{"compound": "orthorhombic Mg2InSbN4", "space_group": "Pmn21, orthorhombic", "system": "Al substituting for Mg", "method": "HSE06 hybrid DFT", "transition level ε(0/1+) measured from the VBM [eV]": 2.21, "transition level ε(0/1+) measured down from the CBM [eV]": 0.03}